* monoclinic Mg2Ge2SeS2Te3 [Cm, monoclinic]: r2SCAN meta-GGA (remark: doubtful: the cell and its end members may not have kept one structure) ΔH_mix relative to Mg2Ge2Se3Te3 (Cm) and Mg2Ge2S3Te3 (Cm) 20.98 meV/atom